First-principles data

transition-state theory on rev-vdW-DF2//r2SCAN+rVV10 (no better than guessing on published processes) predicts that the initial uptake of HfCl4 with no inhibitor on a-MoO$_3$ (4.1 OH/nm², model of Mo native oxide) vs. a-SiO$_2$ (4.1 OH/nm²) (precursor at 10 Pa) (remark: this method missed its lab check on sticking probabilities; first steps on ideal surfaces, not a film's selectivity; one patch of a glass that a learned potential made; the slab has a lower form; this approach missed its lab check on selectivity) has a log₁₀ of the uptake selectivity ratio, oxidized Mo over SiO$_2$, at 150 °C of -0.1, a log₁₀ of the uptake selectivity ratio, oxidized Mo over SiO$_2$, at 250 °C of 0.0 and a log₁₀ of the uptake selectivity ratio, oxidized Mo over SiO$_2$, at 350 °C of 0.2.